Simulation summary

amorphous In-Ga-O with In:Ga = 1:5, O atom (bonded to 2 Ga; to 3 Ga without the defect; 2.46 Å from the defect) at an O vacancy holding one H (charge -1; as H on metal; the missing O was bonded to 3 Ga; nearest metals Ga at 1.7 Å, Ga at 1.8 Å, Ga at 2.2 Å, In at 3.2 Å and Ga at 3.4 Å) by HSE06 on r2SCAN geometries (remark: such values missed their lab check; a learned potential made the glass; metals trap two of the electrons, and in HSE06 such forms are almost never as stable as charge +1) → C_Q(¹⁷O) -5.10 MHz
Pd₂Si (palladium silicide) [P-62m], Y impurity, element-rich limits at μi = μi(pure element) or where a vacancy formation energy reaches zero, other compounds neglected by r2SCAN (remark: this method missed its lab check) → Pd-rich equilibrium activation enthalpy of diffusion via V_Pd, with its most stable site as the zero of energy 3.93 eV, equilibrium activation energy Q for diffusion via Pd vacancies in the Si-rich limit, measured from its lowest-energy site 1.43 eV
hydroxylated monoclinic HfO₂ (-111) facet with 2.3 terminal OH and 2.3 μ-OH groups per nm², Co atom (bonded to 5 C and Co; one of 2 alike) of intact adsorbed dicobalt hexacarbonyl tert-butylacetylene, coverage = 0.76/nm2 by r2SCAN on r2SCAN+rVV10 geometries → Bader effective charge of cobalt in the ground state 0.56 e
O vacancy near the interface of SiO₂ on polar Al₀.₂₅Ga₀.₇₅N surfaces, 4.7 Å from the N-face Al₀.₂₅Ga₀.₇₅N (000-1) interface (interface 2) into the amorphous SiO₂, bonded to 2 Si by HISS (remark: one site in one model; its rebonding leaves an atom further out short of a bond; the same calculation in HSE06 missed its lab check) → effective correlation energy U (negative for negative-U behavior), charge state +1 -1.69 eV
amorphous In-Ga-Zn oxide (In:Ga:Zn = 3:1:1), O atom (bonded to 1 In, 1 Ga and 1 Zn at 1.85 to 2.21 Å), defect-free, quenched sample 7 by r2SCAN with semicore states (remark: such values missed their lab check; a learned potential made the glass) → C_Q(¹⁷O) 5.62 MHz
SiH2Cl adsorbed on Si-terminated TaSi2(10-12) precovered with 17.7 Ta per nm², 1.53 nm² cell by rev-vdW-DF2 (remark: an adsorbed state may be short-lived; the layer has a lower arrangement that the search missed) → minimum adsorbate–surface Si–Ta distance 2.57 Å, minimum adsorbate–surface H–Ta distance 1.98 Å, longest silicon-hydrogen bond length in the adsorbate 1.85 Å, internal Si-Cl bond length of the adsorbate 2.09 Å
amorphous oxide with a metal composition of In:Ga:Zn = 10:1:1, O atom (neighbours In at 2.09 Å (which has 5 O), In at 2.15 Å (5 O), In at 2.18 Å (6 O)), quenched structure 1, no defects, broadening of 1 eV, energy axis shifted so the ZnO peak matches experiment by r2SCAN with half a core hole (remark: such values missed their lab check; a learned potential made the glass) → oxygen K-edge photoabsorption onset (defined by σ reaching 0.25 Mb) 531.05 eV, centroid energy of the O K-edge absorption spectrum between 528 and 548 eV 538.31 eV, O K-edge XAS peak position (1st of 2 peaks) 533.1 eV, O K-edge photoabsorption peak location (no. 2 of 2) 539.8 eV
Si₃H₈* → SiH₃SiH₂* + SiH₃* on NbSi₂(10-12) with Si termination and a CH₃O precoverage of 7.8 per nm², 1.53 nm² surface supercell by RPBE//rev-vdW-DF2 (remark: not checked against measurements; the surface itself rearranges; an adsorbed state may be short-lived; it may split as it lands; the layer rearranges into a higher form than its reference, and a lower one may exist) → reaction energy relative to isolated adsorbed species, without coadsorbate interactions 2.40 eV
silicon (100) surface in the 2×1 reconstruction with one hydrogen atom at each end of every dimer, etch step (*Si)2(*SiH)Si• + Br2(g) → (*Si)2(*SiH)SiBr + Br(g) (the dangling bond taking Br from Br2), 1.18 nm² supercell by r2SCAN+rVV10 (remark: not checked against measurements) → desorption energy of the gas-phase product 0.57 eV
acetic acid adsorbed on bare tetragonal SrTiO3(001), TiO2-ended, coverage 0.83 per nm², intact by HSE06-D3//r2SCAN+rVV10 (remark: the real surface's reconstruction is left out; at best metastable, as a reacted form is lower in r2SCAN+rVV10) → binding energy to the surface (negative if bound) -1.37 eV
ordered Mg₀.₇₅Cd₀.₂₅Te [P-43m], substitutional As on the Mg site, alloy with ordered site occupancies by r2SCAN+rVV10 with HSE06 band edges (remark: spin-orbit coupling matters here, and is left out; the host's gap may be too narrow) → (1+/0) thermodynamic transition level above the valence band edge 1.66 eV, (1+/0) thermodynamic transition level below the conduction band edge 1.10 eV, (0/1−) thermodynamic transition level above the valence band edge 2.11 eV, (0/1−) thermodynamic transition level below the conduction band edge 0.64 eV
w-aluminum nitride, substitutional Ni on the Al site, defect charge -2, spin moment 1 μB, n_def = 1×10²⁰ cm⁻³, scattering by free carriers excluded, direction-averaged by HSE06 (partly with r2SCAN force constants) + T-matrix and Boltzmann transport (remark: the same calculation in r2SCAN missed its lab check on dopants that give free carriers; leaves out scattering by the defect's spin or reorientation; rough, as an atom is too loosely held to be harmonic) → κL (300 K, defect mass perturbation only) 218 W m-1 K-1
Al on Si's site with added H near the interface of nitrided SiO2 on the polar faces of 4H-SiC, interface 1 of nitrided SiO₂ on Si-face 4H-SiC (0001), 0.5 Å into the 4H-SiC by HISS (remark: one site in one model; its depth differs with its charge; not checked against measurements) → energy change on passivation with the atomic chemical potential set by H₂ molecules and the Fermi level at the center of the 4H-SiC bandgap (negative if energy is released) -0.96 eV
hydroxylated α-quartz SiO₂(10-10) with 7.6 vicinal silanols nm⁻², etch step (*O)3Si(OH) + H2O(g) → (*O)2Si(OH)2 + *OH (H2O breaking the Si-O back bond, with a neighbouring group of the surface as the proton's relay), 1.31 nm² supercell by r2SCAN+rVV10 → length of the newly formed Si–O bond in the product 1.68 Å, new oxygen–hydrogen bond length in the product, shorter of two 0.97 Å, d(O-H) of the newly formed bond in the product, longer of two 0.98 Å
bixbyite scandium oxide, Al–F defect pair (Al_Sc–F_O), charge -1, C1 symmetry, atom: the defect's Al, with 5 O and 1 F as neighbours by r2SCAN → Einstein frequency along the stiffest axis (all other atoms fixed) 443 cm^-1, single-atom vibrational frequency along the axis of intermediate stiffness with all other atoms frozen 391 cm^-1, Einstein-oscillator wavenumber ν̃_E for one atom vibrating along its axis of smallest force constant in an otherwise rigid lattice 346 cm^-1, highest local vibrational mode (LVM) frequency with only this atom allowed to move (80-site supercell, single-k-point sampling) 442 cm^-1
Fe adatom on Ti(0001) by transition-state theory on r2SCAN+rVV10 with PBEsol's prefactor (remark: this method missed its lab check on barriers; functionals disagree on its spin) → jump rate per path along the easiest diffusion direction at 25 °C 6.5e+10 s⁻¹
ZrSi₂ (zirconium disilicide) [Cmcm], C bound to the Zr vacancy, C coordinated by 3 Si and 1 Zr, vacancy formation energy included, C referenced to diamond and removed Zr to elemental Zr by RPBE on rescaled r2SCAN geometries (remark: not checked against measurements) → solution energy without ZPE correction 4.83 eV
monolayer Ga₂Se₂Te in the α-In₂Se₃ structure with atomic sequence Se–Ga–Se–Ga–Te from bottom to top, polar form = fourfold metal below, reversed form = fourfold metal above, evaluated at the polar form's lattice by PBEsol (remark: not checked against measurements) → electrostatic potential difference (top vacuum minus bottom vacuum) 1.358 V
GaAl3P4 [P-43m], Fe on Al's site, an ordered alloy by r2SCAN → unpaired-spin count for q = 0 5, unpaired-spin count for q = -1 4, Fe local moment for q = 0 (PAW sphere) 3.61 μB, Fe local moment for q = -1 (PAW sphere) 3.24 μB
OH- and NH-covered beta-phase Si₃N₄(0001) (6.0 and 6.0 per nm², respectively), N atom (in C16H40N4Ta, which has no bond to the surface; bonded to C and Ta) of reacted Ta(NtBu)(NEt2)3 (turned into C16H40N4Ta (with H from the slab, with no bond to the surface)), coverage = 0.67/nm2 by r2SCAN on r2SCAN+rVV10 geometries (remark: the surface is metastable, as it has a lower form; other products may be lower) → Bader effective charge of nitrogen in the ground state -1.27 e, QTAIM charge of N in the presence of the core hole, including the hole's charge -1.13 e, adsorbate's uptake of Bader electrons in response to core ionisation (overstates the charge transfer) 0.06
amorphous In-Zn-O with In:Zn = 5:1, O atom (bonded to 2 In and 2 Zn; 2.50 Å from the defect) at an O vacancy holding one H (charge +1; as H on metal; the missing O was bonded to 3 In and 1 Zn; nearest metals In at 1.8 Å, In at 2.0 Å, Zn at 2.2 Å, In at 2.4 Å and In at 3.4 Å) by r2SCAN (remark: not checked against measurements; a learned potential made the glass; includes a lasting rearrangement of the glass; without the cell's charged background, about 0.2 eV higher per unit of positive charge; with the core hole its sign may differ) → O 1s binding energy shift without final-state effects, relative to the O average in the defect-free film -0.19 eV, ΔEB(O 1s, initial state) with respect to the same site in the defect-free cell 0.20 eV
zincblende zinc selenide [F-43m], selenium divacancy (V_Se–V_Se), energetically preferred configuration in each charge state by HSE06 (remark: the pair may not be bound; not checked against measurements) → (+4/+2) charge transition level above the VBM at -1.5% hydrostatic volume change 0.470 eV, (+4/+2) charge transition level above the VBM at +1.5% hydrostatic volume change 0.750 eV, (+4/+2) transition level above the valence band maximum under -2% biaxial (001) in-plane strain, for the lowest-energy orientation 0.353 eV, (+4/+2) transition level above the valence band maximum under +2% biaxial (001) in-plane strain, for the lowest-energy orientation 0.644 eV, (+4/+2) charge transition level above the VBM at -1% strain under uniaxial stress along [110], most favorable defect orientation 0.505 eV, (+4/+2) charge transition level above the VBM at +1% strain under uniaxial stress along [110], most favorable defect orientation 0.623 eV
transformation of H₂O₂ plus SiH₂(OH)(GeH₃) into H₂O plus SiH(OH)₂(GeH₃) under aqueous conditions, 1 mol dm⁻³ in pure water, undissociated forms, no explicit solvent by LC-ωPBE-D3(BJ)/SMD//B3LYP-D4 (remark: checked against only a few measurements) → Gibbs free energy of reaction at 25 °C -438.1 kJ mol⁻¹
Li substituting for W in amorphous W₆₄B₂₀N₁₆, site-averaged by RPBE on r2SCAN geometries (remark: not checked against measurements; a learned potential made the glass) → E_f of the substitutional defect relative to bulk Li and bulk W 0.42 eV